| Compound | Space group | Case | Functional | Magnetic moment [Bohr magnetons per atom] |
|---|---|---|---|---|
| BiFe₃O₆ | Cmcm, no. 63 | - | PBE+U | 0.5 |
| FeMn | P4/mmm, no. 123 | same cell size and shape as MnGa | r2SCAN+rVV10 | 3.3 |